First-principles data

* single adsorbed Ru atom on Ru(0001) surface-alloyed with Sb to 25% of the top layer: r2SCAN+rVV10 (remark: not checked against measurements; functionals disagree on its spin; the slab's magnetism may be an artefact; the added element's arrangement is assumed) hopping diffusion barrier in the easiest direction 0.562 eV, barrier for exchange with a surface atom 0.645 eV
* single Cu adatom on the Mo(110) surface alloy with 25 at.% Pb in the outermost layer: PBEsol (remark: not checked against measurements; the added element's arrangement is assumed) hopping diffusion barrier in the easiest direction 0.763 eV
* aluminum adatom on tungsten (110): PBEsol (remark: the same calculation in r2SCAN+rVV10 missed its lab check on barriers) hopping diffusion barrier in the easiest direction 0.555 eV
* chromium adatom on iridium (111): RPBE (remark: the same calculation in r2SCAN+rVV10 missed its lab check on barriers) hopping diffusion barrier in the easiest direction 0.185 eV
* single Mo adatom on the Cu(111) surface alloy with 25 at.% W in the outermost layer: PBEsol (remark: not checked against measurements; the adatom is metastable, as it's lower once it enters or rearranges the surface; it may sink or react before it hops; functionals disagree on its spin; the added element's arrangement is assumed) hopping diffusion barrier in the easiest direction 0.532 eV, barrier for exchange with a surface atom 0.678 eV